## Ag5ZnGa2 (Pbam)
r²SCAN results
hyperbolic bandwidth: 0.00 eV
average interband dielectric loss factor ε″ over the 800–2500 nm band: 34

## Sr4Ir2In3 (C2/m)
r²SCAN results
hyperbolic bandwidth: 0.00 eV
average interband dielectric loss factor ε″ over the 800–2500 nm band: 28

## Sc4RhAu2Zn (R-3m)
r²SCAN results
hyperbolic bandwidth: 0.00 eV
average interband dielectric loss factor ε″ over the 800–2500 nm band: 25

## LaSc5Ir4 (P4/mmm)
r²SCAN results
hyperbolic bandwidth: 0.00 eV
average interband dielectric loss factor ε″ over the 800–2500 nm band: 60

## Sc4AgAl3 (Pmmm)
r²SCAN results
hyperbolic bandwidth: 0.00 eV
average interband dielectric loss factor ε″ over the 800–2500 nm band: 27

## Ti2AgAu (P4mm)
r²SCAN results
hyperbolic bandwidth: 0.00 eV
average interband dielectric loss factor ε″ over the 800–2500 nm band: 27

## Mg6GaSn5 (P2/m)
r²SCAN results
hyperbolic bandwidth: 0.24 eV
average interband dielectric loss factor ε″ over the 800–2500 nm band: 20

## Sc6Cu2Zn (Immm)
r²SCAN results
hyperbolic bandwidth: 0.00 eV
average interband dielectric loss factor ε″ over the 800–2500 nm band: 44